MnRu4Ir [Pm]
functional: TASK
calculated band gap: 0.00 eV

Cr5NiS8 [P-1]
functional: PET-OMat-S (machine-learned potential)
remark: not the ground state
formation energy: -0.64 eV per atom

Sc2CoNiGa10 [P4/mmm], neutral C interstitial, 28-atom cell
functional: PBEsol
density of states within about 0.4 eV of the Fermi level: 0.339 states/eV per atom

Ti16Cu2Ag9 [C2/m], widely separated impurity pair
functional: MACE-MPA-0 (machine-learned potential)
interaction energy of the pair (negative for attraction): -0.038 eV

Y3AuZn2 [P4/mmm]
functional: PBEsol
density of states within about 0.2 eV of the Fermi level: 0.816 states/eV per atom

Ti4BiSb3 [R3]
functional: MS-PBEl
density of states within about 0.4 eV of the Fermi level: 0.595 states/eV per atom

In3GaS3Se3 [R3], neutral Ga vacancy (VGa), vs. pure elements, 40 atoms/cell
functional: PET-OMat-S+D3(BJ) (machine-learned potential)
formation energy: 3.26 eV

RbBeCl3 [C2/m], Ba replacing Rb (BaRb), 1 of 6 replaced
functional: HSE06
substitution energy: 1.46 eV